Calculations on Cu2Te2Se (space group No. 2) with r²SCAN yield a bulk modulus of 37 GPa. With HSE, we obtain for Sr2Bi4Ti5O18 (space group No. 41) a theoretical E_g (direct) of 3.85 eV, a theoretical band gap with SOC of 3.78 eV, a mass density of 6.96 g/cm3 and a formation energy with respect to competing phases of 5 meV per atom.